Calculated properties

| Crystal | Space group | System | Method | Remark | Result |
|---|---|---|---|---|---|
| Ru3Ga | Fm-3m | on the lattice of Co3Ga | r2SCAN meta-GGA | doubtful | mean density of states in a window of roughly ±0.2 eV centred on E$_{F}$ 1.008 states/eV per atom |
| tetragonal CsCd$_{4}$Bi$_{3}$ | #123 | - | AM05 | - | mean density of states in a window of roughly ±0.2 eV centred on E$_{F}$ 0.173 states/eV per atom |
| hexagonal Mg$_{4}$IrNiIn$_{2}$ | #187 | - | GGA-PBEsol | - | mean density of states in a window of roughly ±0.2 eV centred on E$_{F}$ 0.541 states/eV per atom; G$_{VRH}$ 30.51 GPa; modulus of elasticity (Hill average) 81.44 GPa; second-order elastic constant C$_{11}$ 147.1 GPa; second-order elastic constant C$_{12}$ 94.77 GPa; second-order elastic constant C$_{13}$ 37.97 GPa |
| orthorhombic NbPd$_{2}$ | #71 | +2.4% biaxial strain parallel to (001) | r2SCAN meta-GGA | - | mean density of states in a window of roughly ±0.2 eV centred on E$_{F}$ 0.615 states/eV per atom; Fermi velocity averaged over the Fermi surface 5.380 10⁵ m/s; total energy per atom referenced to zero strain 19.99 meV atom⁻¹; average in-plane stress (tensile positive) 8.198 GPa |
| orthorhombic Y$_{4}$Al$_{5}$Zn | #38 | uniaxially strained by -0.5% along [100] | r2SCAN meta-GGA | - | mean density of states in a window of roughly ±0.2 eV centred on E$_{F}$ 0.716 states/eV per atom; total energy per atom referenced to zero strain 0.217 meV atom⁻¹; longitudinal stress in uniaxial tension (+) or compression (−) -0.631 GPa |
| hexagonal Sc$_{3}$AuGa$_{3}$Ge$_{2}$ | #189 | - | HSE06 hybrid DFT | - | mean density of states in a window of roughly ±0.2 eV centred on E$_{F}$ 0.409 states/eV per atom |
| tetragonal MgCuZn$_{2}$Se$_{4}$ | #121 | +2% uniaxial deformation along [100], cell otherwise fixed | AM05 | - | mean density of states in a window of roughly ±0.2 eV centred on E$_{F}$ 0.666 states/eV per atom |
| tetragonal SrEuAu$_{4}$Sn$_{4}$ | #99 | - | GGA-PBEsol | doubtful: the k-mesh, or the interpolation on it, may be too coarse | mean density of states in a window of roughly ±0.2 eV centred on E$_{F}$ 0.902 states/eV per atom |